Simulation summary

[LAK on r2SCAN geometries] low-density amorphous InGaZnO4 (5.53 g/cm³), O atom (bonded to 1 Ga and 2 Zn at 1.86 to 1.95 Å), defect-free, melt-quenched sample 5 (remark: such values missed their lab check; a learned potential made the glass): ¹⁷O quadrupole coupling C_Q (eQV_zz/h) = 3.26 MHz